hexagonal C2 Si1 Ti1 (space group No. 186) by DFT (PBEsol) → elastic stiffness constant C13 128.5 GPa, elastic stiffness constant C33 248.1 GPa, elastic stiffness constant C44 53.56 GPa, polycrystalline Poisson's ratio ν (Hill average) 0.320, aggregate compressional wave velocity V_P 8.956 km s⁻¹, transverse elastic wave velocity in the polycrystal 4.605 km s⁻¹
3R-CaSi2 (space group No. 166) by r2SCAN meta-GGA → elastic stiffness constant C13 23.94 GPa, elastic stiffness constant C33 142.7 GPa, elastic stiffness constant C44 46.97 GPa, polycrystalline Poisson's ratio ν (Hill average) 0.193, aggregate compressional wave velocity V_P 7.553 km s⁻¹, transverse elastic wave velocity in the polycrystal 4.661 km s⁻¹
trigonal Co1 Ni1 Ru1 (space group No. 156) by r2SCAN meta-GGA → elastic stiffness constant C13 144.6 GPa, elastic stiffness constant C33 414.5 GPa, elastic stiffness constant C44 98.33 GPa, largest atomic spin magnetic moment 2.048 μB, polycrystalline Poisson's ratio ν (Hill average) 0.297, aggregate compressional wave velocity V_P 6.231 km s⁻¹
Mg3S2Te (space group P63mc) by r2SCAN meta-GGA → elastic stiffness constant C13 35.23 GPa, elastic stiffness constant C33 75.85 GPa, elastic stiffness constant C44 15.51 GPa, polycrystalline Poisson's ratio ν (Hill average) 0.342, aggregate compressional wave velocity V_P 5.099 km s⁻¹, transverse elastic wave velocity in the polycrystal 2.499 km s⁻¹
BaCaSbH (space group P63mc) by DFT (PBEsol) → elastic stiffness constant C13 21.91 GPa, elastic stiffness constant C33 30.16 GPa, elastic stiffness constant C44 19.07 GPa, polycrystalline Poisson's ratio ν (Hill average) 0.291, aggregate compressional wave velocity V_P 3.402 km s⁻¹, transverse elastic wave velocity in the polycrystal 1.847 km s⁻¹
AlPGeS (space group P3m1) by rev-vdW-DF2 → elastic stiffness constant C13 13.73 GPa, elastic stiffness constant C33 32.24 GPa, elastic stiffness constant C44 10.70 GPa, polycrystalline Poisson's ratio ν (Hill average) 0.237
tetragonal Al4 As1 Sb3 (space group No. 121) by vdW-DF-C09 → elastic stiffness constant C13 43.55 GPa, elastic stiffness constant C33 85.60 GPa, elastic stiffness constant C44 39.86 GPa, polycrystalline Poisson's ratio ν (Hill average) 0.273, Vickers hardness (empirical model) 4.660 GPa, aggregate compressional wave velocity V_P 4.925 km s⁻¹
rhombohedral F6 In1 Sb1 (space group No. 148) by GAM (remark: doubtful: it relaxed to a cell whose proportions differ from the given one's by over 8%) → elastic stiffness constant C13 13.12 GPa, elastic stiffness constant C33 42.50 GPa, elastic stiffness constant C44 25.07 GPa, polycrystalline Poisson's ratio ν (Hill average) 0.079, aggregate compressional wave velocity V_P 2.879 km s⁻¹, transverse elastic wave velocity in the polycrystal 1.947 km s⁻¹
tetragonal Al1 Mn2 (space group No. 139) by DFT (PBEsol) → elastic stiffness constant C13 174.1 GPa, elastic stiffness constant C33 302.3 GPa, elastic stiffness constant C44 195.2 GPa, polycrystalline Poisson's ratio ν (Hill average) 0.238, aggregate compressional wave velocity V_P 7.845 km s⁻¹, transverse elastic wave velocity in the polycrystal 4.597 km s⁻¹
rhombohedral Cd3 Mg1 Se1 Te3 (space group No. 160) by r2SCAN meta-GGA → elastic stiffness constant C13 27.83 GPa, elastic stiffness constant C33 70.04 GPa, elastic stiffness constant C44 12.49 GPa, polycrystalline Poisson's ratio ν (Hill average) 0.344, aggregate compressional wave velocity V_P 3.440 km s⁻¹, transverse elastic wave velocity in the polycrystal 1.679 km s⁻¹
PtPd2Ga (space group P4/mmm) by r2SCAN meta-GGA → elastic stiffness constant C13 174.5 GPa, elastic stiffness constant C33 252.6 GPa, elastic stiffness constant C44 81.20 GPa, polycrystalline Poisson's ratio ν (Hill average) 0.368, aggregate compressional wave velocity V_P 4.530 km s⁻¹, transverse elastic wave velocity in the polycrystal 2.070 km s⁻¹
tetragonal Mo1 Rh2 (space group No. 139) by HSE06 hybrid DFT → elastic stiffness constant C13 180.0 GPa, elastic stiffness constant C33 492.4 GPa, elastic stiffness constant C44 168.9 GPa, polycrystalline Poisson's ratio ν (Hill average) 0.276, aggregate compressional wave velocity V_P 6.404 km s⁻¹, transverse elastic wave velocity in the polycrystal 3.560 km s⁻¹
tetragonal Be1 Ca3 N2 O1 (space group No. 123) by HISS → elastic stiffness constant C13 51.95 GPa, elastic stiffness constant C33 232.8 GPa, elastic stiffness constant C44 27.58 GPa, polycrystalline Poisson's ratio ν (Hill average) 0.285, aggregate compressional wave velocity V_P 7.681 km s⁻¹, transverse elastic wave velocity in the polycrystal 4.208 km s⁻¹
tetragonal Co2 Fe9 Pt1 (space group No. 123) by r2SCAN meta-GGA → elastic stiffness constant C13 150.0 GPa, elastic stiffness constant C33 294.2 GPa, elastic stiffness constant C44 129.8 GPa, largest atomic spin magnetic moment 3.018 μB, orbital moment of the most magnetic element 0.061 μB, polycrystalline Poisson's ratio ν (Hill average) 0.286
Fe2Ni9Ge (space group P4/mmm) by r2SCAN meta-GGA → elastic stiffness constant C13 164.7 GPa, elastic stiffness constant C33 299.4 GPa, elastic stiffness constant C44 136.3 GPa, largest atomic spin magnetic moment 3.239 μB, polycrystalline Poisson's ratio ν (Hill average) 0.288, aggregate compressional wave velocity V_P 6.235 km s⁻¹
CdHf2Mo (space group P4/mmm) by DFT (PBEsol) → elastic stiffness constant C13 98.30 GPa, elastic stiffness constant C33 139.1 GPa, elastic stiffness constant C44 54.25 GPa, polycrystalline Poisson's ratio ν (Hill average) 0.323, aggregate compressional wave velocity V_P 3.995 km s⁻¹, transverse elastic wave velocity in the polycrystal 2.042 km s⁻¹